{"compound": "rhombohedral TaS2 (tantalum disulfide)", "space_group": "R-3m, No. 166", "method": "r²SCAN-L", "average DOS within approximately ±0.4 eV of the Fermi level [states/eV per atom]": 0.476}
{"compound": "orthorhombic RhPtGe2 (rhodium platinum germanide)", "space_group": "Pmn2_1, No. 31", "method": "PBEsol", "average DOS within approximately ±0.4 eV of the Fermi level [states/eV per atom]": 0.236}
{"compound": "trigonal Sr3Ta2TiO9 (strontium tantalum titanium oxide)", "space_group": "P-3m1, No. 164", "system": "neutral Ta vacancy (VTa), periodic cell with 30 atoms", "method": "HSEsol", "average DOS within approximately ±0.4 eV of the Fermi level [states/eV per atom]": 0.252}
{"compound": "LaCuO3", "space_group": "R-3c", "system": "Nb substituting for Cu, 1 in 8", "method": "PBEsol", "average DOS within approximately ±0.4 eV of the Fermi level [states/eV per atom]": 0.269}
{"compound": "tetragonal Ti-Ni-Al compound TiNi2Al3", "space_group": "P4/mmm, No. 123", "system": "Mo substituting for Ti (MoTi), substitution level 1/4", "method": "PBEsol", "average DOS within approximately ±0.4 eV of the Fermi level [states/eV per atom]": 0.509}
{"compound": "AgMnTiS4", "space_group": "Imma", "system": "Pt substituting for Ag, 1 in 4", "method": "PBEsol", "average DOS within approximately ±0.4 eV of the Fermi level [states/eV per atom]": 0.534, "cell spin magnetic moment [μ_B]": 0.038, "max. atomic spin moment ms [μ_B]": 2.852}
{"compound": "Ba2IrPtGe", "space_group": "P4/nmm", "system": "Ga substituting for Ge, 25% Ga", "method": "r2SCAN", "average DOS within approximately ±0.4 eV of the Fermi level [states/eV per atom]": 0.347}
{"compound": "Nb5Ir7", "space_group": "Pmm2", "system": "Ta substituting for Nb (site 2 of 3), 20% Ta", "method": "HSE06", "average DOS within approximately ±0.4 eV of the Fermi level [states/eV per atom]": 0.626}
{"compound": "tetragonal Ta-Nb compound TaNb4", "space_group": "I4/m, No. 87", "method": "HSEsol", "average DOS within approximately ±0.4 eV of the Fermi level [states/eV per atom]": 1.134}
{"compound": "orthorhombic Sr-Ag-Al compound SrAg3Al2", "space_group": "Cmcm, No. 63", "system": "neutral Ag vacancy (VAg) (8-fold site), periodic cell with 24 atoms", "method": "r²SCAN+SOC", "average DOS within approximately ±0.4 eV of the Fermi level [states/eV per atom]": 0.376}
{"compound": "tetragonal MoCo3Si5 (molybdenum cobalt silicide)", "space_group": "I-4m2, No. 119", "system": "neutral Si-on-Co antisite defect (SiCo) (next to 8 Si), periodic cell with 36 atoms", "method": "r2SCAN", "average DOS within approximately ±0.4 eV of the Fermi level [states/eV per atom]": 0.311}
{"compound": "rhombohedral NiSnSb (nickel tin antimonide)", "space_group": "R-3m, No. 166", "system": "In substituting for Sn (InSn), 12.5% In substitution", "method": "optB88-vdW", "average DOS within approximately ±0.4 eV of the Fermi level [states/eV per atom]": 0.506}
{"compound": "gamma2-Al8Cr5", "system": "Ga substituting for Al (GaAl) (next to 9 Al and 3 Cr), substitution level 1/16", "method": "r2SCAN", "remark": "doubtful", "average DOS within approximately ±0.4 eV of the Fermi level [states/eV per atom]": 0.511, "spin polarization ratio near the Fermi energy [%]": -25.89, "cell spin magnetic moment [μ_B]": 7.993, "max. atomic spin moment ms [μ_B]": 2.231}
{"compound": "orthorhombic CuPSe", "space_group": "Pnma, No. 62", "system": "Zn substituting for Cu (ZnCu), substitution level 1/8", "method": "HSE06", "average DOS within approximately ±0.4 eV of the Fermi level [states/eV per atom]": 0.093}
{"compound": "monoclinic Ca3Pt4Si2 (calcium platinum silicide)", "space_group": "C2/m, No. 12", "system": "As substituting for Si (AsSi), substitution level 1/6", "method": "HSE12s", "average DOS within approximately ±0.4 eV of the Fermi level [states/eV per atom]": 0.373}
{"compound": "trigonal Ni-Cu-Al compound Ni3Cu3Al2", "space_group": "P3m1, No. 156", "system": "Pd substituting for Ni (PdNi) (next to 12 Ni), 16.7% Pd substitution", "method": "GAM", "average DOS within approximately ±0.4 eV of the Fermi level [states/eV per atom]": 0.812, "spin polarization ratio near the Fermi energy [%]": -44.73, "cell spin magnetic moment [μ_B]": 2.6, "max. atomic spin moment ms [μ_B]": 0.774}
{"compound": "tetragonal Y-Au-Ga compound YAu2Ga2", "space_group": "I4/mmm, No. 139", "system": "Al substituting for Ga (AlGa), substitution level 1/10", "method": "HSE06", "average DOS within approximately ±0.4 eV of the Fermi level [states/eV per atom]": 0.403}
{"compound": "orthorhombic Y-Rh-Zn compound Y2Rh2Zn", "space_group": "Immm, No. 71", "method": "r²SCAN+D3(BJ)-ATM", "average DOS within approximately ±0.4 eV of the Fermi level [states/eV per atom]": 0.486}
{"compound": "Sc5Si3", "space_group": "P63/mcm", "method": "SCAN+rVV10", "average DOS within approximately ±0.4 eV of the Fermi level [states/eV per atom]": 0.605}
{"compound": "Nb (niobium)", "system": "Ba at a substitutional site (BaNb), 6.25% Ba substitution", "method": "WC", "average DOS within approximately ±0.4 eV of the Fermi level [states/eV per atom]": 1.331}
{"compound": "orthorhombic CaTi2O4 (calcium titanium oxide)", "space_group": "Cmcm, No. 63", "system": "Sb substituting for Ca (SbCa), substitution level 1/6", "method": "r2SCAN", "average DOS within approximately ±0.4 eV of the Fermi level [states/eV per atom]": 0.430}
{"compound": "monoclinic HfPdSi (hafnium palladium silicide)", "space_group": "P2_1/m, No. 11", "system": "neutral Hf vacancy (VHf) (next to 5 Hf, 5 Pd and 5 Si), periodic cell with 36 atoms", "method": "PBEsol", "average DOS within approximately ±0.4 eV of the Fermi level [states/eV per atom]": 0.339}
{"compound": "monoclinic Br2I2OW", "space_group": "C2/m, No. 12", "system": "Te substituting for Br (TeBr), substitution level 1/10", "method": "N12", "average DOS within approximately ±0.4 eV of the Fermi level [states/eV per atom]": 0.357}
{"compound": "tetragonal La2InSi2 (lanthanum indium silicide)", "space_group": "P4/mbm, No. 127", "system": "neutral Si vacancy (VSi), periodic cell with 30 atoms", "method": "r²SCAN+SOC", "average DOS within approximately ±0.4 eV of the Fermi level [states/eV per atom]": 0.449}